When a V<sub>Hf</sub> center in HfZrO<sub>4</sub> (Pc) (polar orthorhombic phase, Hf and Zr in alternate (001) planes, charge -2, atom: O with 1 O at 1.48 Å, 1 Hf at 2.13 Å and 2 Zr at 2.27 to 2.76 Å, 2.1 Å from the defect) is calculated with PBEsol ΔSCF on r2SCAN geometries (remark: such values missed their lab check), the O 1s XPS chemical shift vs. the equivalent site in the defect-free crystal is 1.80 eV and the O 1s binding energy minus its site-averaged value in the defect-free lattice is 1.57 eV. When an O atom (of a hydroxyl; neighbours Zn at 2.09 Å (which has 4 O), In at 2.11 Å (5 O), In at 2.27 Å (5 O); H at 0.970 Å; 0.97 Å from the defect) at an O vacancy holding two H (charge +2; as one H on metal and a hydroxyl; the missing O was bonded to 1 In, 1 Ga and 1 Zn; nearest metals Zn at 1.9 Å, In at 2.1 Å, Ga at 2.7 Å, Zn at 3.4 Å and Zn at 3.4 Å) in amorphous InGaZnO4 of low density (5.53 g/cm³) is calculated with r2SCAN ΔSCF (remark: a learned potential made the glass; without the cell's charged background, about 0.2 eV higher per unit of positive charge), the ΔBE(O 1s) relative to the O mean in the defect-free film is 1.95 eV. We ran PBEsol ΔSCF on r2SCAN geometries on a nearest-neighbor F<sub>O</sub>–V<sub>O</sub> pair in bixbyite In<sub>2</sub>O<sub>3</sub> (charge +1, atom: O with 4 In at 2.13 to 2.27 Å, 2.7 Å from the defect) (remark: such values missed their lab check; less sure, as charge may have moved towards the hole) and found that its ΔE<sub>B</sub>(O 1s) relative to the perfect crystal is 0.54 eV. We ran HSE06 ΔSCF on an O atom (bonded to 2 Al at 1.71 to 1.72 Å with an angle of 141°; 5.7 Å from the defect's centre; 1.5 Å into the amorphous Al2O3 from the interface at the N face (000-1) of Al0.25Ga0.75N) at an O vacancy (charge 0; 2.9 Å into the amorphous Al2O3 from the interface at the N face (000-1) of Al0.25Ga0.75N) in a stack of Al<sub>2</sub>O<sub>3</sub>/Al<sub>0.25</sub>Ga<sub>0.75</sub>N(0001) stack (remark: atoms' shifts narrowly missed their lab check; one small model of the interface; the glass has partly ordered) and found that its ΔBE (O 1s, same atom, with defect minus without) is -0.04 eV. We ran PBEsol ΔSCF on HSE06 geometries on an O atom (bonded to 2 Al at 1.79 to 1.80 Å and 1 Ga at 1.90 Å; 1.3 Å into the amorphous Al2O3 from the interface) in a stack of amorphous Al2O3 on amorphous In3GaZn2O8 (remark: atoms' shifts narrowly missed their lab check; one small model of the interface; includes this model's interface dipole) and found that its E<sub>B</sub> − ⟨E<sub>B</sub>⟩ for O 1s (average taken inside the amorphous In<sub>3</sub>GaZn<sub>2</sub>O<sub>8</sub>) is 1.25 eV, its initial-state (IS) term of the O 1s core-level shift (CLS) with the mean line inside the amorphous In<sub>3</sub>GaZn<sub>2</sub>O<sub>8</sub> taken as zero is 0.12 eV and its ΔBE(O 1s) from final-state screening (vs. a-In<sub>3</sub>GaZn<sub>2</sub>O<sub>8</sub> interior average) is 1.13 eV. When a vacancy of Cu in Cu2O (Pn-3m) (charge -1, atom: O with 3 Cu at 1.81 to 1.82 Å, 1.6 Å from the defect) is calculated with r2SCAN ΔSCF (remark: such values missed their lab check), the ΔE<sub>B</sub>(O 1s) relative to the perfect crystal is -1.81 eV, the initial-state contribution to the O 1s core-level shift relative to the perfect crystal is -1.61 eV and the screening contribution to the O 1s binding-energy shift with respect to the pristine crystal is -0.20 eV. When Zr on Si's site next to interstitial H in α-quartz SiO2 (P3221) (charge +1, atom: O with 1 H at 0.99 Å, 1 Si at 1.70 Å and 1 Zr at 2.13 Å, 1.0 Å from the defect) is calculated with PBEsol ΔSCF on r2SCAN geometries (remark: such values missed their lab check), the ΔE<sub>B</sub>(O 1s) relative to the perfect crystal is 2.73 eV. We ran HSE06 ΔSCF on an O atom (bonded to 2 Si at 1.62 to 1.70 Å with an angle of 129°; 3.3 Å from the defect's centre; 1.1 Å into the amorphous SiO2 from the Si/SiO2 interface at the channel's lower face) at a Si dangling bond (backed by three Si) (charge -1; 0.3 Å into the Si from the Si/SiO2 interface at the channel's lower face) in a stack of HfO2/SiO2 on Si(001) (model 2) (remark: atoms' shifts narrowly missed their lab check; one small model of the interface) and found that its ΔBE of O 1s (reference: mean line inside the a-SiO<sub>2</sub> on top of the channel, defect absent) is -1.62 eV. We ran HSE06 ΔSCF on r2SCAN geometries on an O atom (neighbours Ga at 1.85 Å (which has 5 O), Ga at 1.88 Å (4 O), Ga at 1.90 Å (4 O); 2.42 Å from the defect) at an O vacancy holding one H (charge -1; as H on metal; the missing O was bonded to 4 Ga; nearest metals Ga at 1.9 Å, Ga at 2.1 Å, Ga at 2.2 Å, Ga at 2.3 Å and Ga at 3.2 Å) in am-Ga<sub>2</sub>O<sub>3</sub> (remark: not checked against measurements; a learned potential made the glass; metals trap two of the electrons, and in HSE06 such forms are almost never as stable as charge +1; without the cell's charged background, about 0.2 eV higher per unit of positive charge) and found that its ΔBE(O 1s) relative to the O mean in the defect-free film is 0.53 eV. When an O atom (bonded to 4 In at 2.13 to 2.24 Å; 7.5 Å into the bixbyite In2O3 from the interface) in a stack of amorphous Al2O3 on bixbyite In2O3(001) is calculated with HSE06 ΔSCF (remark: atoms' shifts narrowly missed their lab check; one small model of the interface), the core-level O 1s binding-energy shift (relative to the mean line inside the bixbyite In2O3) is -0.07 eV. We ran HSE06 ΔSCF on an O atom (bonded to 1 C at 1.39 Å and 1 Si at 1.64 Å with an angle of 104°; bonded to the added C; 2.0 Å into the amorphous SiO2 from the interface at the C face (000-1) of 4H-SiC) at interstitial C (charge -1; spin moment 1 μB; 1.8 Å into the amorphous SiO2 from the interface at the C face (000-1) of 4H-SiC) in a stack of SiO<sub>2</sub>/4H-SiC structure with polar interfaces (remark: atoms' shifts narrowly missed their lab check; one small model of the interface; the mean of any spin-split line) and found that its ΔBE (O 1s, same atom, with defect minus without) is -0.72 eV. When a hydroxyl's O at interstitial H (charge -1; with two electrons trapped on metals) in a-InGaO (In:Ga = 1:1) is calculated with r2SCAN ΔSCF (remark: a learned potential made the glass; without the cell's charged background, about 0.2 eV higher per unit of positive charge; some sites may ionize in a larger cell; some sites aren't minima in HSE06; most sites include a lasting rearrangement of the glass; most sites are probably less stable than at charge +1), the O 1s XPS binding-energy shift from the element's mean in the defect-free film (16-site average) is 0.95 eV, the O 1s core-level binding energy shift relative to the O average in the defect-free film (minimum over 16 sites) is 0.32 eV, the highest O 1s core-level shift among 16 sites, relative to the mean O 1s binding energy of the defect-free film is 2.22 eV, the average O 1s binding energy of the 3 sites bonded to 2 In and 1 Ga minus the average for O in the defect-free film is 1.02 eV, the O 1s BE shift vs. the defect-free film's O mean (average of the 4 sites with 3 In as bonded neighbors) is 0.94 eV and the average O 1s binding energy of the 3 sites bonded to 1 In and 1 Ga minus the average for O in the defect-free film is 0.93 eV.